Calculated properties

At the r2SCAN+rVV10 shifted to the HSE06 gap level, NaCaInBr4 [Imma] shows a refractive index at 589 nm (along a) of 1.97, a refractive index at 589 nm (along b) of 1.96 and a refractive index at 589 nm (along c) of 1.95.